Calculated properties

Ge(110) surface with all other sites capped by H, band of the symmetric C-H stretch of CH3 bonded to Si (one mode per cell) at the reacting site after the step SiH3CH3(g) → SiH2CH3* + H* (at two bonded surface atoms (bare Ge and bare Ge)), 1.4 nm² per periodic cell; rev-vdW-DF2 (remark: the product may have lower forms); ω_harm: 2939 1/cm